First-principles data

formula  symmetry  functional  result
Ti4VRu3  Pmmm  r2SCAN  shortest Ti–Ru distance 2.63 Å; shortest Ti–V distance 2.67 Å
Nb6C3N  R3  r2SCAN  shortest Nb–N distance 2.15 Å; shortest Nb–C distance 2.16 Å
Sr2CuRhO5  Cmc21  r2SCAN  shortest Cu–O distance 1.81 Å; shortest Rh–O distance 1.97 Å; shortest Sr–O distance 2.51 Å
CsH2PO3 (cesium dihydrogen phosphite)  P21/c  r2SCAN  shortest H–O distance 1.00 Å; shortest H–P distance 1.41 Å; shortest P–O distance 1.50 Å; shortest Cs–O distance 3.04 Å
Zr2IrAl3  R-3m  r2SCAN  shortest Ir–Al distance 2.61 Å; shortest Zr–Al distance 3.01 Å
Na2TiSe3  P21/m  r2SCAN  shortest Ti–Se distance 2.38 Å; shortest Na–Se distance 2.90 Å
Y2NiPd3Ga4  P-4m2  r2SCAN  shortest Ni–Ga distance 2.44 Å; shortest Pd–Ga distance 2.44 Å; shortest Y–Pd distance 3.13 Å
TlIn3Br8  C2/m  r2SCAN+rVV10  shortest In–Br distance 2.52 Å; shortest Tl–Br distance 3.35 Å
CuBr2 (copper dibromide)  C2/m  r2SCAN+rVV10  shortest Cu–Br distance 2.40 Å
Ag4CuF7  C2/m  r2SCAN  shortest Cu–F distance 1.91 Å; shortest Ag–F distance 2.25 Å
C5H9NO3S  P-1  r2SCAN+rVV10  shortest H–O distance 0.99 Å; shortest C–H distance 1.09 Å; shortest C–O distance 1.21 Å; shortest C–N distance 1.29 Å; shortest C–S distance 1.74 Å
Mg2InGe  P21/m  r2SCAN  shortest Mg–Ge distance 2.80 Å; shortest In–Ge distance 2.85 Å
Rh7Sn3B2  Cmmm  r2SCAN  shortest Rh–B distance 2.03 Å; shortest Rh–Sn distance 2.76 Å
Sn4AsTe2Se  P2/m  r2SCAN+rVV10  shortest Sn–As distance 2.92 Å; shortest Sn–Se distance 2.97 Å; shortest Sn–Te distance 3.10 Å
Y5RuZn4  P4/mmm  r2SCAN  shortest Y–Ru distance 2.97 Å; shortest Y–Zn distance 3.06 Å
Eu6CrSi2S14  P3  r2SCAN  shortest Si–S distance 2.09 Å; shortest Cr–S distance 2.43 Å; shortest Eu–S distance 2.79 Å
MgCu5In2  P4/mmm  r2SCAN  minimum Cu–Cu interatomic distance 2.62 Å; shortest Cu–In distance 2.62 Å; shortest Mg–Cu distance 2.73 Å
C9H9ClN2O2  P-1  r2SCAN+rVV10  shortest C–H distance 1.09 Å; shortest C–O distance 1.22 Å; shortest C–N distance 1.30 Å; minimum C–C interatomic distance 1.38 Å; shortest C–Cl distance 1.75 Å
La2Fe12Si7  P-6  r2SCAN  shortest Fe–Si distance 2.30 Å; shortest La–Fe distance 2.93 Å; shortest La–Si distance 3.03 Å
K6V3Cl14  P3  r2SCAN+U+rVV10  shortest V–Cl distance 2.23 Å; shortest K–Cl distance 2.98 Å
RbPaVO5  C2/c  r2SCAN  shortest V–O distance 1.78 Å; shortest Pa–O distance 2.12 Å; shortest Rb–O distance 2.71 Å
YRu2RhB  P4/mmm  r2SCAN  shortest Rh–B distance 2.08 Å; shortest Ru–B distance 2.09 Å; shortest Y–Ru distance 2.95 Å
Sc3MgGa2  P-3m1  r2SCAN  shortest Sc–Ga distance 2.83 Å; shortest Sc–Mg distance 2.97 Å
La6YSc  P4/mmm  r2SCAN  minimum La–La interatomic distance 3.66 Å; shortest La–Sc distance 3.66 Å; shortest La–Y distance 3.69 Å